At the DFT-LDA level, RhPt4Au4 (space group I4/mmm) (remark: doubtful: it includes the strain energy of another functional's geometry) shows an energy of mixing ΔE_mix (reference states: Pt5Au4 and Rh5Au4, both in space group I4/mmm) of 2.254 meV per atom.
At the SCAN level, Pt2Rh3Au4 (space group No. 42) (remark: doubtful: it includes the strain energy of another functional's geometry) shows an energy of mixing ΔE_mix (reference states: Pt5Au4 and Rh5Au4, both in space group I4/mmm) of 2.839 meV per atom.